Task: estimate the r²SCAN+rVV10 result for CrTa2S6 (C2/m).
Answer: electron effective mass parallel to the layers 0.83 m_e, electron effective mass for density of states calculations 3.7 m_e, conduction band effective density of states N_c at room temperature 1.8e+20 cm^-3, ΔE to next CB (same spin) 0.25 eV, hole effective mass m_p* 0.38 m_e and effective hole mass in the layer plane 0.26 m_e

Task: estimate the r²SCAN+rVV10 result for CuP4S3Br (P-1).
Answer: electron effective mass parallel to the layers 2.8 m_e, electron effective mass for density of states calculations 3.9 m_e, conduction band effective density of states N_c at room temperature 2e+20 cm^-3, ΔE to next CB 0.00 eV, hole effective mass m_p* 2.1 m_e and effective hole mass in the layer plane 1.4 m_e

Q: What does r²SCAN+U+rVV10 give for CrTa2F12 (P-1)?
A: The electron effective mass parallel to the layers is 26 m_e, the electron effective mass for density of states calculations is 12 m_e, the conduction band effective density of states N_c at room temperature is 1e+21 cm^-3, the ΔE to next CB (same spin) is 0.15 eV, the energy separation to the opposite-spin conduction band minimum is 0.20 eV and the density of states effective mass of holes is 18 m_e.

Task: estimate the r²SCAN+rVV10 result for UTeI (Pmmn).
Answer: electron effective mass parallel to the layers 0.68 m_e, electron effective mass for density of states calculations 1.1 m_e, conduction band effective density of states N_c at room temperature 3e+19 cm^-3, ΔE to next CB (same spin) 0.00 eV, hole effective mass m_p* 3.9 m_e and effective hole mass in the layer plane 2.6 m_e

Task: estimate the r²SCAN+U+rVV10 result for MgCo5MnO12 (P1).
Answer: electron effective mass parallel to the layers 3.8 m_e, electron effective mass for density of states calculations 6.9 m_e, conduction band effective density of states N_c at room temperature 4.6e+20 cm^-3, ΔE to next CB (same spin) 0.05 eV, energy separation to the opposite-spin conduction band minimum 0.02 eV and hole effective mass m_p* 3.5 m_e

Q: What does r²SCAN+rVV10 give for Na3P3O9·6H2O (P-1)?
A: The electron effective mass parallel to the layers is 0.58 m_e, the electron effective mass for density of states calculations is 0.56 m_e, the conduction band effective density of states N_c at room temperature is 1.1e+19 cm^-3, the ΔE to next CB is 1.65 eV, the density of states effective mass of holes is 16 m_e and the hole effective density of states (Nv) at room temperature is 1.7e+21 cm^-3.

Task: estimate the r²SCAN+U+rVV10 result for MnVBr4 (P2/m).
Answer: electron effective mass parallel to the layers 4.5 m_e, electron effective mass for density of states calculations 8.4 m_e, conduction band effective density of states N_c at room temperature 6.2e+20 cm^-3, ΔE to next CB (same spin) 0.00 eV, hole effective mass m_p* 7.4 m_e and effective hole mass in the layer plane 7.8 m_e

Task: estimate the r²SCAN+rVV10 result for YPS4 (C2/m).
Answer: electron effective mass parallel to the layers 0.80 m_e, electron effective mass for density of states calculations 1.5 m_e, conduction band effective density of states N_c at room temperature 4.4e+19 cm^-3, ΔE to next CB 0.24 eV, hole effective mass m_p* 2.0 m_e and effective hole mass in the layer plane 1.7 m_e

Q: What does r²SCAN+rVV10 give for InUS4 (P2/m)?
A: The electron effective mass parallel to the layers is 19 m_e, the electron effective mass for density of states calculations is 18 m_e, the conduction band effective density of states N_c at room temperature is 2e+21 cm^-3, the ΔE to next CB (same spin) is 0.03 eV, the density of states effective mass of holes is 25 m_e and the hole effective density of states (Nv) at room temperature is 3.2e+21 cm^-3.

Q: What does r²SCAN+rVV10 give for Al2AmBr8 (P2/c)?
A: The electron effective mass parallel to the layers is 0.34 m_e, the electron effective mass for density of states calculations is 0.28 m_e, the conduction band effective density of states N_c at room temperature is 3.7e+18 cm^-3, the ΔE to next CB (same spin) is 0.70 eV, the energy separation to the opposite-spin conduction band minimum is 0.25 eV and the density of states effective mass of holes is 18 m_e.

Task: estimate the r²SCAN+rVV10 result for Ti2TeS6 (C2/m).
Answer: electron effective mass parallel to the layers 0.64 m_e, electron effective mass for density of states calculations 1.7 m_e, conduction band effective density of states N_c at room temperature 5.5e+19 cm^-3, ΔE to next CB 0.25 eV, hole effective mass m_p* 0.67 m_e and effective hole mass in the layer plane 0.51 m_e

Task: estimate the r²SCAN+rVV10 result for NpTeI (Pmmn).
Answer: electron effective mass parallel to the layers 2.8 m_e, electron effective mass for density of states calculations 4.3 m_e, conduction band effective density of states N_c at room temperature 2.2e+20 cm^-3, ΔE to next CB (same spin) 0.00 eV, energy separation to the opposite-spin conduction band minimum 0.05 eV and hole effective mass m_p* 1.0 m_e

Task: estimate the r²SCAN+U+rVV10 result for NiBrCl2 (P-1).
Answer: electron effective mass parallel to the layers 0.66 m_e, electron effective mass for density of states calculations 2.4 m_e, conduction band effective density of states N_c at room temperature 9.6e+19 cm^-3, ΔE to next CB (same spin) 0.75 eV, energy separation to the opposite-spin conduction band minimum 0.01 eV and hole effective mass m_p* 3.2 m_e

Q: What does r²SCAN+rVV10 give for VSeCl (C2/m)?
A: The electron effective mass parallel to the layers is 2.8 m_e, the electron effective mass for density of states calculations is 3.4 m_e, the conduction band effective density of states N_c at room temperature is 1.6e+20 cm^-3, the ΔE to next CB (same spin) is 0.06 eV, the energy separation to the opposite-spin conduction band minimum is 0.55 eV and the hole effective mass m_p* is 4.0 m_e.

Q: What does r²SCAN+rVV10 give for Zn(O2)F2 (P2/c)?
A: The electron effective mass parallel to the layers is 8.8 m_e, the electron effective mass for density of states calculations is 16 m_e, the conduction band effective density of states N_c at room temperature is 1.7e+21 cm^-3, the ΔE to next CB (same spin) is 0.00 eV, the hole effective mass m_p* is 35 m_e and the effective hole mass in the layer plane is 24 m_e.

Q: What does r²SCAN+rVV10 give for GaSCl (Pmn21)?
A: The electron effective mass parallel to the layers is 0.36 m_e, the electron effective mass for density of states calculations is 0.44 m_e, the conduction band effective density of states N_c at room temperature is 7.4e+18 cm^-3, the ΔE to next CB is 0.35 eV, the hole effective mass m_p* is 1.9 m_e and the effective hole mass in the layer plane is 1.3 m_e.

Task: estimate the r²SCAN+rVV10 result for GaCrSe3 (P21/m).
Answer: electron effective mass parallel to the layers 1.3 m_e, electron effective mass for density of states calculations 2.3 m_e, conduction band effective density of states N_c at room temperature 8.7e+19 cm^-3, ΔE to next CB (same spin) 0.40 eV, hole effective mass m_p* 1.1 m_e and effective hole mass in the layer plane 0.72 m_e

Task: estimate the r²SCAN+rVV10 result for SiAs (Cmc21).
Answer: electron effective mass parallel to the layers 0.35 m_e, electron effective mass for density of states calculations 0.91 m_e, conduction band effective density of states N_c at room temperature 2.2e+19 cm^-3, ΔE to next CB 0.00 eV, hole effective mass m_p* 1.4 m_e and effective hole mass in the layer plane 1.7 m_e

Q: What does r²SCAN+rVV10 give for GaSe2 (Pm)?
A: The electron effective mass parallel to the layers is 0.24 m_e, the electron effective mass for density of states calculations is 0.48 m_e, the conduction band effective density of states N_c at room temperature is 8.2e+18 cm^-3, the ΔE to next CB is 0.63 eV, the hole effective mass m_p* is 0.64 m_e and the effective hole mass in the layer plane is 0.47 m_e.

Task: estimate the r²SCAN+rVV10 result for Zr2SeS3 (C2/m).
Answer: electron effective mass parallel to the layers 0.45 m_e, electron effective mass for density of states calculations 1.2 m_e, conduction band effective density of states N_c at room temperature 3.5e+19 cm^-3, ΔE to next CB 0.27 eV, hole effective mass m_p* 0.66 m_e and effective hole mass in the layer plane 0.62 m_e

Task: estimate the r²SCAN+rVV10 result for Tl2BrF3 (C2/m).
Answer: electron effective mass parallel to the layers 0.64 m_e, electron effective mass for density of states calculations 0.63 m_e, conduction band effective density of states N_c at room temperature 1.3e+19 cm^-3, ΔE to next CB 0.84 eV, hole effective mass m_p* 3.3 m_e and effective hole mass in the layer plane 3.6 m_e

Task: estimate the r²SCAN+rVV10 result for PuSnBr6 (C2/m).
Answer: electron effective mass parallel to the layers 8.5 m_e, electron effective mass for density of states calculations 7.4 m_e, conduction band effective density of states N_c at room temperature 5.1e+20 cm^-3, ΔE to next CB (same spin) 0.10 eV, hole effective mass m_p* 3.0 m_e and effective hole mass in the layer plane 2.4 m_e

Task: estimate the r²SCAN+rVV10 result for Au(O2)Cl (C2/c).
Answer: electron effective mass parallel to the layers 1.5 m_e, electron effective mass for density of states calculations 2.8 m_e, conduction band effective density of states N_c at room temperature 1.2e+20 cm^-3, ΔE to next CB 0.85 eV, hole effective mass m_p* 0.56 m_e and effective hole mass in the layer plane 0.44 m_e

Task: estimate the r²SCAN+rVV10 result for As2O3 (C2).
Answer: electron effective mass parallel to the layers 1.0 m_e, electron effective mass for density of states calculations 1.4 m_e, conduction band effective density of states N_c at room temperature 4.4e+19 cm^-3, ΔE to next CB 0.72 eV, hole effective mass m_p* 1.3 m_e and effective hole mass in the layer plane 1.0 m_e